1. Mg₂AlNO₂ (#36): r2SCAN (remark: without LO-TO splitting) top zone-centre optical mode 785 1/cm
2. In3Ga5N8 (P3m1): PET-OMat-S (machine-learned potential) elastic constant C44 65.66 GPa, polycrystalline Poisson's ratio ν (Hill average) 0.268, HV (empirical estimate) 11.86 GPa, longitudinal wave speed cL in a polycrystal 6.295 km s⁻¹, transverse elastic wave velocity in the polycrystal 3.542 km s⁻¹, Debye temperature ΘD from the average sound velocity 494.6 K
3. Ag₂HgBr₂I₂ (#1), under biaxial strain of -0.75% in the (010) plane: HSE06 calculated direct band gap 2.281 eV
4. K5H4F (Immm): r2SCAN effective mass of electrons 0.66 m0
5. TaAg₂Cu₃ (#99), external pressure of 16 GPa: HSEsol+SOC volume per atom 13.1 Å³/atom
6. SrZnGa4 (P6/mmm): PBEsol volume per atom 20.1 Å³/atom
7. NaAgGa2S2Te2 (C2): MACE-MPA-0+D3(BJ) (machine-learned potential) volume per atom 25.4 Å³/atom
8. MgCdZnTe3 (P1): r2SCAN calculated band gap 1.94 eV
9. K₃RbMg₄Bi₄ (#107): PBEsol0 volume per atom 33.2 Å³/atom
10. Ba₂CN₂BrI (#8): PBEsol volume per atom 27.7 Å³/atom
11. Zr₄Co₄ZnAg (#12): PET-OMat-S (machine-learned potential) volume per atom 16.2 Å³/atom
12. ZnO (zinc(II) oxide) (#186): r2SCAN+SOC volume per atom 11.8 Å³/atom
13. Ti₆SiAs (#200): HSE06 formation enthalpy -0.48 eV/atom
14. Li2CaMgCl6 (R3): r2SCAN mean high-frequency relative permittivity 2.785, long-wavelength index of refraction (isotropic average) 1.669, optical birefringence (extraordinary minus ordinary) 0.000
15. Ca₆AgAuIn₄ (#139): HSE06 electronic density of states near the Fermi level (within about 0.4 eV) 0.439 states/eV per atom
16. Cl₃F (#36), external pressure of 6 GPa: PBEsol+D3 volume per atom 17.2 Å³/atom